Calculated properties

formula	space group	system	theory	remark	result
GaN	-	Cd-Al pair (Cd_{Ga}–Al_{Ga}), charge 0, spin 1/2, about Cs symmetry, nucleus: N with 3 Ga at 1.90 to 1.92 Å and 1 Cd at 2.14 Å, 3.55 Å from the atom with the most spin, mean of 2 alike	PBEsol on HSE06 geometries	-	¹⁴N isotropic hyperfine coupling constant 1.20 MHz; ¹⁴N anisotropic hyperfine constant b (A∥ = a + 2b) 2.62 MHz; ¹⁴N nuclear quadrupole coupling constant -0.80 MHz; integrated spin magnetization in the atom's Voronoi volume 0.051 electrons
pristine tantalum (110) substrate	-	C atom (bonded to H and 2 C, and to Ta of the surface) of intact adsorbed pyridine, coverage = 0.81/nm2	PBEsol ΔSCF on r²SCAN+rVV10 geometries	not checked against measurements	core-level C 1s binding-energy shift (relative to C bonded to H and 2 C in gaseous pyridine, 1.39 and 1.39 Å from its heavy neighbours, after adding the adsorbate-free surface's work function) -1.30 eV
intermediate of the gas-phase protolysis Rh(hfac)(CO)2 + N2H4 → Rh(NH2NH)(CO)2 + Hhfac	-	singlet, whose only reacting bonds are the old H-N and the new Rh-N; Hhfac: hexafluoroacetylacetone (enol), hfac: hexafluoroacetylacetonate	ωB97X-D3(BJ)	-	interatomic distance R(Rh-O) for the bond cleaved during the reaction 3.79 Å; Mayer bond order for the rhodium–oxygen bond that undergoes cleavage in the reaction 0.00; interatomic distance R(H-N) for the bond cleaved during the reaction 1.07 Å; Mayer bond order for the hydrogen–nitrogen bond that undergoes cleavage in the reaction 0.84; Rh–N separation for the bond created by the reaction 2.05 Å; Mayer bond order (MBO) of the Rh–N bond created during the reaction 0.97
reaction Ir(EtCp)(chd)* → Ir(EtCp)* + chd* on Ir(211) precovered with 5.5 H per nm²	-	1.82 nm² cell, chd: 1,3-cyclohexadiene	harmonic transition-state theory on RPBE//rev-vdW-DF2	DFT didn't follow the whole path; the saddle is mainly another motion than the bond's breaking; may be too fast, as any rise to the separated fragments isn't counted	log10(s_r) at 300 °C, with s_r the reactive sticking coefficient without blocking by the layer -15.8
wurtzite BeO	P6_3mc	H-F pair (H_{i}–F_{O}), Cs geometry, charge q = -2	PBEsol at r²SCAN's lattice	-	mean H–Be distance over 2 neighbors of the defect H atom in a 104-site cell with one k-point 1.418 Å; shortest defect bond length d_F-Be from a single-k-point calculation in the 104-site supercell 1.473 Å
uncovered Ni(111) surface	-	reaction H2 → H* + H* (dissociative adsorption), 0.83 nm² supercell	r²SCAN+rVV10	-	d(H–H) at the TS (bond cleaved) 1.10 Å; lower bound on the imaginary mode frequency at the first-order saddle point 737 cm-1
amorphous SiO2 surface carrying 4.1 × 10¹⁴ OH/cm²	-	band of the O-H stretch of hydrogen-bonded OH bonded to Si (one mode per cell) at the reacting site before the step O-H* + O-HfI3* → (O)2HfI2* + HI (earlier: HfI4 binds at O-H and loses I as HI), 1.5 nm² surface cell	rev-vdW-DF2	such values missed their lab check in r2SCAN+rVV10; one small patch, and a learned potential made the glass	harmonic vibrational frequency 3379 cm-1
amorphous In-Ga-Zn oxide (In:Ga:Zn = 2:3:1)	-	In atom (bonded to 6 O; 3.47 Å from the defect) at an O vacancy (charge +2; the missing O was bonded to 2 In and 2 Ga; nearest metals Ga at 2.1 Å, In at 2.3 Å, Ga at 2.4 Å, In at 2.7 Å and Ga at 3.3 Å)	HSE06 on r²SCAN geometries	such values missed their lab check, which had only other elements; a learned potential made the glass	¹¹⁵In C_Q -249 MHz
complex of substitutional Ga_B and a neighboring H adatom in an isolated h-BN monolayer	-	-	r²SCAN+rVV10	depends on the cell's size; a lower bound, as the guest's own compounds aren't counted; not checked against measurements	formation energy when neutral (B-rich, with Ga from solid Ga and H from H2 gas) 4.61 eV; formation energy when neutral (N-rich, with Ga from solid Ga and H from H2 gas) 1.93 eV
Al–Me-amd bond scission in Al(Me-amd)(CH3)* to Al(CH3)* + Me-amd* on the Al/Ru-terminated RuAl(110) slab	-	Me-amd: N,N'-dimethylacetamidinate	harmonic transition-state theory on RPBE//rev-vdW-DF2	-	lg(k_fwd/s⁻¹) at 200 °C 3.2; lg(k_fwd/s⁻¹) at 300 °C 4.5; lg(k_fwd/s⁻¹) at 400 °C 5.3; log10 of the reverse rate coefficient in s⁻¹ per surface site at 300 °C, for unit coverages of the reacting species 3.6
α-Al2O3	R-3c	Zr-Ca pair (Zr_{Al}–Ca_{Al}), ground-state structure at each charge state q	r2SCAN meta-GGA	the supercell may bias an open shell's anisotropy; not checked against measurements	lowest principal value of the elastic dipole tensor for q = +1, E_F = E_VBM (positive = expansive) 35.8 eV; middle principal elastic dipole moment at charge +1, Fermi level at VBM (sign convention: positive expands the crystal) 36.2 eV; maximum principal elastic dipole, charge +1, E_F − E_VBM = 0 (positive for expansion) 40.2 eV
4H-SiC	P63mc	Cl on C's site next to P on Si's site, 4H polytype, charge +1, spin 1/2, on the hexagonal site of C and the hexagonal site of Si, about Cs symmetry, nucleus: Si with 4 C at 1.89 to 1.90 Å, 2.65 Å from the atom with the most spin	DD-PBE0 on HSE06 geometries	-	integrated spin magnetization in the atom's Voronoi volume 0.053 electrons
polar Pca2₁ phase of HfO2 with 6.25 cat.% Sc and 3.12 cat.% Mo	-	cell and ions relaxed to zero stress, single Hf29Sc2MoO64 SQS cell	r²SCAN+rVV10	-	average Bader charge of Sc 2.13 e; average Bader charge of Hf 2.73 e; average Bader charge of Mo 2.86 e; average Bader charge of O -1.35 e
BAs (F-43m) with S on 1.56% of the As sites (5.7×10²⁰ cm⁻³)	-	periodic array of neutral dopants, at the undoped r2SCAN lattice, no spin-orbit coupling	r2SCAN meta-GGA	not checked against measurements	number of delocalised electrons contributed per dopant 1
•N≡Ga3 dangling bond with an added H, near the interface of HfO2 on GaN(0001)	-	in the GaN, 1.3 Å away from interface 2 with HfO2, nitrogen face (000-1)	HSE06 hybrid DFT	one site in one model; a lower structure may be missing; not checked against measurements	energy released on binding a free H atom, with the defect in charge state 0 both before and after 4.66 eV; binding energy with respect to free atomic hydrogen for a mid-gap Fermi level in GaN (positive means favourable) 4.54 eV; H binding energy E_b (free-atom reference, positive if bound, E_F at the GaN CBM) 2.93 eV
Ru substituting for Ni at the (101) twin boundary in MnP-type NiSi	-	one solute atom per 1.01 nm²	RPBE	not checked against measurements	solute segregation energy to the energetically preferred site from a substitutional site in bulk NiSi (negative if bound) 0.11 eV